Computed values

Calculations on hexagonal BeO(10-10) covered by TiSi2(001) [Cmcm] with r2SCAN+rVV10 (remark: this method failed a lab check: work of separation) yield a work of separation (WoS) of 0.735 J/m^2. With r2SCAN+rVV10, we obtain for Rh(111) on GaPO4(01−12) (berlinite structure) (remark: this method failed a lab check: a work of adhesion's change between two substrates) an interfacial cleavage energy of 1.13 J/m^2, a Wad (capped at 2γ_metal) of 1.13 J/m^2 and a Young contact angle θY of 125 degrees.